Computed values

compound  symmetry  system  method  remark  result  expt.
Pd2Ba2CsSi15  I4_1md  no spin  DFT-r2SCAN  -  volumetric mass density 4.03 g/cc; cohesive energy (E_coh) 4.36 eV/atom; DOS at E_F 0.186 per eV per atom  -
Au5LiSi  P4/mmm  -  DFT-r2SCAN  -  bulk modulus K 122 GPa  -
Zn2SbI  I-42d  -  DFT-r2SCAN  -  atomic volume 31 Å³/atom  -
AgLaCaS3  Pnma  -  DFT-r2SCAN  -  net spin moment 0.0 μ_B/atom  -
GaLiSi2As4  I-42m  (100)-oriented surface  DFT-r2SCAN  may be polar  surface energy 1.0 J m⁻²  -
PtCaSi  P2_13  (520)-oriented surface  DFT-r2SCAN  -  work function φ 3.9 eV  -
Ti2HfN3  Immm  -  DFT-r2SCAN  -  calculated energy band gap 0.0 eV  -
CaBi2Te4  R-3m  -  r2SCAN+rVV10  -  static ε_r 37  -
10H-carborundum  P3m1  -  DFT-r2SCAN  -  static ε_r 10  SiC (4H, P63mc): static permittivity = 10.3
BF6P  P2_12_12_1  -  r2SCAN+rVV10  -  net spin moment 0.0 μ_B/atom  -
Ga2NiY  Cmcm  -  DFT (LDA)  -  volumetric mass density 7.38 g/cc; energy above the lowest-energy combination of other phases -18 meV per atom; DOS at E_F 0.41 per eV per atom  -
HgCuAgGeTe4  I-4  (123)-oriented surface  r2SCAN+rVV10  -  surface energy 0.5 J m⁻²  -
TiMoS4  P-3m1  temperature: 300, bands: hse06, doping: 20  r2SCAN's bands fitted to HSE06's (with spin-orbit coupling)  -  HSE06+SOC band gap of the bands used (negative for band overlap) -0.13 eV  -
Al3Ag  Pm-3m  (211)-oriented surface  DFT-r2SCAN  -  work function φ 4.3 eV  -
HfBe2O4  C222  -  DFT-r2SCAN  -  atomic volume 9 Å³/atom  -
FeMn4ZnN6  C2/m  -  DFT-r2SCAN  -  bulk modulus K 222 GPa  -
Mg2YBaLi3Sb4  P3m1  -  DFT-r2SCAN  -  atomic volume 27 Å³/atom  -
IrRuSb5Te  C2/m  -  DFT-r2SCAN  -  bulk modulus K 102 GPa  -
LuVB2O6  R-3  temperature: 300, grain: 50  DFT-HSE06  -  HSE06-BTE ratio of four-phonon to total scattering for heat-conducting modes at T = 300 K 3.8 %; phonon mean-free-path at a normalised accumulated thermal conductivity of 0.5 at 300 K (Peierls–Boltzmann equation, HSE06) 78.4 nm; proportion of κ_lat remaining with grain-boundary scattering in 50 nm grains at 300 K (HSE06 hybrid functional) 46 %  -
ε-copper(I) antimonide  Pmmn  -  DFT-r2SCAN  -  atomic volume 15 Å³/atom  -
calcite-type aluminium orthoborate  -  -  r2SCAN, of the electrons alone, at long wavelengths  -  birefringence Δn 0.073; optical refractive index 1.743  -
CaVO2  R-3m  -  r2SCAN+U  -  G-modulus 98 GPa; elastic modulus 240 GPa  -
TlBO2  R-3  -  r2SCAN+rVV10  -  net spin moment 0.0 μ_B/atom  -
NdLiTe5Se  Pmmn  -  DFT-r2SCAN  -  spin polarization P of the electric current (P < 0 for minority spin) 0.00 %; minimum plasma frequency over all directions 0.09 eV; largest plasma energy ħω_p along any direction 8.91 eV; resistivity–mean free path product 14.8 10⁻¹⁶ Ω m²; best-axis resistivity scaling figure of merit ρ_0 × λ 9.5 10⁻¹⁶ Ω m²; RMS Fermi velocity v_F,rms 14.28 10⁵ m/s  -